First-principles data

DFT (PBE) predicts that AuNiSn2 (P3m1) has a formation energy of -0.22 eV per atom.